| Crystal | Symmetry | System | Functional | Remark | Result |
|---|---|---|---|---|---|
| CsAlO2 | Fd-3m | -1% biaxial strain in the (001) plane | PBE | - | strain-induced change in total energy 1.014 meV atom⁻¹; average in-plane stress (σ$_{xx}$ + σ$_{yy}$)/2 (tensile > 0) -0.959 GPa |
| W2O5 | Cmmm | +0.5% biaxial strain in the (001) plane | rev-vdW-DF2 | - | distance from O to its farthest first-shell neighbor 2.190 Å; strain perpendicular to the (001) plane -0.032 % |
| C1 K1 P1 Ti2 | P4mm, #99 | - | r²SCAN | - | formation energy from the elements -0.59 eV atom⁻¹ |
| hexagonal TaNbN$_{2}$ | P$\bar{6}$m2 | - | RPBE | doubtful: it includes the strain energy of another functional's geometry | formation energy from the elements -0.99 eV atom⁻¹ |